Compound	Space group	Theory	θD from the mean sound velocity [K]
orthorhombic In3P2Sb	Imm2	DFT (PBEsol)	251.1
Cs3KRb2Au3I3	Cm	DFT (PBEsol)	93.07
Ge4Te3Se	R3m	DFT-LDA	266.8
monoclinic RbBe2F5	C2	DFT (PBEsol)	291.8
orthorhombic Ti3MoIr2	Cmmm	DFT (PBEsol)	401.0
monoclinic NaBO2	Cc	DFT (PBEsol)	428.6
triclinic RbSnAlF6	P1	DFT (PBEsol)	232.5
LaPdNiZn	R3m	DFT (PBEsol)	249.9
monoclinic Ba2Ag2S2Se	C2/m	N12	190.7
tetragonal Ga4Sn2TeS	I-4	DFT-LDA	253.6
KLiTa2O6	Fm-3m	DFT (PBEsol)	602.7
orthorhombic Mg2Pd2Ga	Immm	HSE06 hybrid DFT	284.6
monoclinic Ge3CO8	C2	DFT (PBEsol)	315.3
monoclinic InAl3As2Sb2	Cm	PET-MAD-S 1.6 (machine-learned potential)	279.6
rhombohedral CdB2TiO6	R-3	DFT (PBEsol)	583.9
RbLaSSe	R3m	DFT (PBEsol)	230.3
tetragonal KHI2	I4/mcm	PBEsol+D3(BJ)	143.2
tetragonal Ir2InPb	P4/mmm	DFT (PBEsol)	203.5
rhombohedral La2SbTe	R-3m	DFT (PBEsol)	221.8
AlScO3	P21/m	DFT (PBEsol)	686.4
tetragonal AgGaGeS4	I-4	DFT (PBEsol)	260.3
SrAl2O4	P21/m	r2SCAN meta-GGA	661.9
tetragonal Mg2NiAg	P4/mmm	DFT (PBEsol)	323.6
monoclinic In2AlPSb2	Cm	PET-OMat-S (machine-learned potential)	243.9